Calculated properties

According to LDA, tetragonal Pb4SSe2Te [P4/mmm, No. 123] has a C44 of 16.13 GPa, a νH of 0.276, a polycrystalline P-wave velocity of 3.463 km/s, a transverse wave speed cT in a polycrystalline solid of 1.926 km/s and a Debye temperature derived from elastic moduli of 208.6 K.

At the EAM (force field) level, rhombohedral CoAgCu5 [R3m, No. 160] shows a C44 of 24.91 GPa, a νH of 0.386, a polycrystalline P-wave velocity of 4.233 km/s, a transverse wave speed cT in a polycrystalline solid of 1.823 km/s and a Debye temperature derived from elastic moduli of 262.6 K.

According to r²SCAN, trigonal InAlPBi [P3m1, No. 156] (using the InAlPSb cell parameters) has a C44 of 20.44 GPa, a νH of 0.318, a polycrystalline P-wave velocity of 4.208 km/s, a transverse wave speed cT in a polycrystalline solid of 2.175 km/s and a Debye temperature derived from elastic moduli of 240.1 K.

According to MACE-MPA-0 (machine-learned potential), tetragonal YZrPt6 [P4/mmm, No. 123] has a C44 of 103.5 GPa, a νH of 0.316, a polycrystalline P-wave velocity of 4.483 km/s, a transverse wave speed cT in a polycrystalline solid of 2.325 km/s and a Debye temperature derived from elastic moduli of 300.4 K.